Calculated properties

## zinc-blende GaAs (F-43m), As on Ga's site next to Be on Ga's site, charge 0, spin 1/2, about Cs symmetry, nucleus: Be with 4 As at 2.27 to 2.29 Å, part of the defect, 6.31 Å from the atom with the most spin
HSE06 results
⁹Be Fermi contact parameter: 0.08 MHz
axial component b of the beryllium-9 hyperfine tensor (A∥ = A_iso + 2b): -0.18 MHz
quadrupole interaction constant eQV_zz/h for ⁹Be: 0.18 MHz
integrated spin magnetization in the atom's Voronoi volume: 0.011 electrons
site-projected net spin of p character (PAW sphere): 0.001 electrons

## GaN, Be–Mn complex (BeGa–MnGa), charge +1, spin 1, about Cs symmetry, nucleus: Be with 3 N at 1.73 Å, part of the defect, 3.43 Å from the atom with the most spin
PBEsol on HSE06 geometries results
⁹Be Fermi contact parameter: -0.19 MHz
axial component b of the beryllium-9 hyperfine tensor (A∥ = A_iso + 2b): -0.29 MHz
quadrupole interaction constant eQV_zz/h for ⁹Be: 1.77 MHz
integrated spin magnetization in the atom's Voronoi volume: 0.008 electrons

## monoclinic Ga2O3, Be–C complex (BeGa–CO), charge 0, spin 1/2, on the Ga site with 4 O at a mean 1.84 Å and the O site with 3 Ga at a mean 1.87 Å, about C1 symmetry, nucleus: Be with 3 O at 1.61 to 1.67 Å, part of the defect, 2.35 Å from the atom with the most spin
PBEsol on HSE06 geometries results
remark: this charge is never the stable one
⁹Be Fermi contact parameter: -3.23 MHz
axial component b of the beryllium-9 hyperfine tensor (A∥ = A_iso + 2b): -1.61 MHz
quadrupole interaction constant eQV_zz/h for ⁹Be: 1.57 MHz
integrated spin magnetization in the atom's Voronoi volume: 0.070 electrons